Computed values

monoclinic TlAsSe2 in Cm, gap: HSE06, wavelength: 589, thickness: 500 by r2SCAN => calculated Kane energy of the transition across the least direct gap 1.99 eV
Ca3Zn2As2H4 in R-3m by r2SCAN => calculated Kane energy of the transition across the least direct gap 0.00 eV, calculated height of the onset of absorption above the band gap 1.51 eV
trigonal Rb2OTe in P31m by r2SCAN => calculated Kane energy of the transition across the least direct gap 0.57 eV
columbite-type magnesium metaniobate, gap: HSE06, wavelength: 589, thickness: 500 by r²SCAN+rVV10 => calculated Kane energy of the transition across the least direct gap 0.00 eV
cubic Rb4Au3Cl in Im-3m by r²SCAN+rVV10 => calculated Kane energy of the transition across the least direct gap 6.65 eV, calculated height of the onset of absorption above the band gap 0.04 eV
tetragonal magnesium indium telluride in I-4 by r2SCAN => calculated Kane energy of the transition across the least direct gap 6.64 eV, calculated height of the onset of absorption above the band gap 0.10 eV
monoclinic KSbO2 in C2/c, gap: HSE06, wavelength: 589, thickness: 500 by r2SCAN => calculated Kane energy of the transition across the least direct gap 0.00 eV
tetragonal LiTaMoO6 in P-42_1m by r2SCAN => calculated Kane energy of the transition across the least direct gap 0.00 eV
monoclinic MgAsS3 in C2/m by r2SCAN => calculated Kane energy of the transition across the least direct gap 0.00 eV
CsNbS3 in P63mc by r²SCAN+rVV10 => calculated Kane energy of the transition across the least direct gap 0.00 eV
monoclinic SrGa2AsH2 in Cm by r2SCAN => calculated Kane energy of the transition across the least direct gap 12.59 eV, calculated height of the onset of absorption above the band gap 0.06 eV
orthorhombic Na2SnP2 in Cmc2_1 by r²SCAN+rVV10 => calculated Kane energy of the transition across the least direct gap 0.00 eV, calculated height of the onset of absorption above the band gap 0.42 eV
BaCuSbTe3 in Pmn21 by r2SCAN => calculated Kane energy of the transition across the least direct gap 0.00 eV
TiGe2N4 in R-3 by r2SCAN => calculated Kane energy of the transition across the least direct gap 0.00 eV
SnPH2I in Immm by r2SCAN => calculated Kane energy of the transition across the least direct gap 0.18 eV, calculated height of the onset of absorption above the band gap 0.61 eV
tetragonal calcium thiocyanate in P-42_1m, gap: HSE06, wavelength: 546, thickness: 500 by r2SCAN => calculated Kane energy of the transition across the least direct gap 0.01 eV
monoclinic MgZrBr4Cl2 in C2 by r²SCAN+rVV10 => calculated Kane energy of the transition across the least direct gap 0.40 eV
tetragonal Li2MgSnTe4 in I-42m by r²SCAN+rVV10 => calculated Kane energy of the transition across the least direct gap 2.31 eV, calculated height of the onset of absorption above the band gap 0.17 eV
orthorhombic indium oxide bromide in Pmmn by r²SCAN+rVV10 => calculated Kane energy of the transition across the least direct gap 2.37 eV
rhombohedral InBO2 in R-3m by r2SCAN => calculated Kane energy of the transition across the least direct gap 6.26 eV
tetragonal dimercury difluoride in I4/mmm by r2SCAN => calculated Kane energy of the transition across the least direct gap 5.97 eV
WSi2P4 in P63/mmc by r²SCAN+rVV10 => calculated Kane energy of the transition across the least direct gap 2.02 eV
hexagonal Na4ZnPCl3 in P6_3/mmc, gap: HSE06, wavelength: 589, thickness: 500 by r2SCAN => calculated Kane energy of the transition across the least direct gap 5.48 eV
wolframite-type magnesium molybdate by r2SCAN => calculated Kane energy of the transition across the least direct gap 0.89 eV